Calculated properties

transition-state theory on r2SCAN+rVV10 run on methylated amorphous SiO2 (a model of SiOCH), with 2.8 Si-CH3 and 1.4 OH per nm², reaction O-H* + CoCp2 → O-Co(C5H5)* + CpH (CoCp2 = bis(cyclopentadienyl)cobalt) at a full inhibitor layer of acetic acid (bound by AcOH + OH* → C2H3O2* + H2O; 0.7 per nm²), 1.45 nm² cell, gas at 10 Pa (remark: not checked against measurements; from a constrained structure, not a true saddle; one patch of a glass that a learned potential made; the slab may have a lower form; the true top may be higher; with estimated vibrations) finished: Arrhenius activation energy of the surface reaction starting from the adsorbed state at 250 °C = 1.62 eV, log10 of the first-order pre-exponential factor for reaction of the adsorbed species in s⁻¹ at 250 °C = 12.1, log10 k_fwd (k_fwd in s⁻¹, adsorbed reactant) at 250 °C = -3.6, lg(k_rev/s⁻¹), T = 250 °C = 7.4, log10 of the reaction probability at 250 °C = -15.2
transition-state theory on r2SCAN+rVV10 run on bare Ru(0001), reaction MoCl5 → MoCl4* + Cl* at a full inhibitor layer of trimethoxy(propyl)silane (bound by Si(nPr)(OMe)3 → SiC6H15O3* + ½ H2; 1.9 per nm²), less one molecule per cell,, 1.57 nm² cell, gas at 10 Pa (remark: not checked against measurements; with estimated vibrations) finished: Arrhenius activation energy of the surface reaction starting from the adsorbed state at 400 °C = 0.24 eV, log10 of the first-order pre-exponential factor for reaction of the adsorbed species in s⁻¹ at 400 °C = 13.2, log10 k_fwd (k_fwd in s⁻¹, adsorbed reactant) at 400 °C = 11.4, log10 of the one-way (forward) rate per site in s⁻¹ at 400 °C, with no reverse reaction = 4.1